Computed values

With r2SCAN+rVV10, we obtain for orthorhombic IrSBr (Pmmn) an average volume per atom of 21.9 Å^3/atom.
Calculations on trigonal CuMgF6 (P312) with r²SCAN yield an effective mass of conduction electrons within the a–b plane of 8.7 m_e and an electron effective mass along the c axis of 5.3 m_e.